Fr2AgBiBr6 [Fm-3m], (111) surface / DFT (r2SCAN) / surface energy per unit area: 0.1 J m⁻²
Ni<sub>2</sub>AuF<sub>6</sub> [P2<sub>1</sub>/c] / r2SCAN+U / shear modulus: 29 GPa / Young's modulus: 77 GPa
Ti<sub>2</sub>MnNiSi<sub>2</sub>(11-2) [P2<sub>1</sub>/m] / r2SCAN+rVV10 / work function Φ: 4.4 eV
Ti<sub>2</sub>Pt<sub>3</sub>Ag [Pmma] / DFT (r2SCAN) / net magnetic moment μ: 0.0 μ_B/atom